{"formula": "molybdenite (molybdenum disulfide)", "sg": "#194", "case": "N_S, 2H polytype, lattice parameters from experiment, C3v defect in the 0 charge state", "xc": "RPBE", "average N–Mo bond length over 3 bonds to the defect N [Å]": 2.017}